Calculated properties

We ran r²SCAN on CuMgSi (P4/nmm) and found that its daylight transmission at 10 nm thickness is 58 %, its spectral width of the hyperbolic regime is 0.00 eV and its mean imaginary dielectric constant ε₂ due to interband transitions at wavelengths of 800 to 2500 nm is 18.
When NiTe (R-3m) is calculated with r²SCAN+rVV10, the daylight transmission at 10 nm thickness is 45 %, the spectral width of the hyperbolic regime is 0.02 eV and the mean imaginary dielectric constant ε₂ due to interband transitions at wavelengths of 800 to 2500 nm is 31.
We ran r²SCAN on Sc5Se4S (I4/m) and found that its daylight transmission at 10 nm thickness is 70 %, its spectral width of the hyperbolic regime is 0.00 eV and its mean imaginary dielectric constant ε₂ due to interband transitions at wavelengths of 800 to 2500 nm is 30.
When Ga2Si2Sr3 (Immm) is calculated with r²SCAN, the daylight transmission at 10 nm thickness is 29 %, the spectral width of the hyperbolic regime is 0.48 eV and the mean imaginary dielectric constant ε₂ due to interband transitions at wavelengths of 800 to 2500 nm is 7.8.
When GaNSr (P4/nmm) is calculated with r²SCAN, the daylight transmission at 10 nm thickness is 63 %, the spectral width of the hyperbolic regime is 0.31 eV and the mean imaginary dielectric constant ε₂ due to interband transitions at wavelengths of 800 to 2500 nm is 8.6.
We ran r²SCAN+rVV10 on Y3TeSe2 (P-3m1) and found that its daylight transmission at 10 nm thickness is 73 %, its spectral width of the hyperbolic regime is 0.00 eV and its mean imaginary dielectric constant ε₂ due to interband transitions at wavelengths of 800 to 2500 nm is 21.
We ran r²SCAN on Zr5TaN6 (C2/m) and found that its daylight transmission at 10 nm thickness is 57 %, its spectral width of the hyperbolic regime is 0.00 eV and its mean imaginary dielectric constant ε₂ due to interband transitions at wavelengths of 800 to 2500 nm is 11.
We ran r²SCAN on Ba2CaBiO5 (Cmc21) and found that its daylight transmission at 10 nm thickness is 92 %, its spectral width of the hyperbolic regime is 0.77 eV and its mean imaginary dielectric constant ε₂ due to interband transitions at wavelengths of 800 to 2500 nm is 0.29.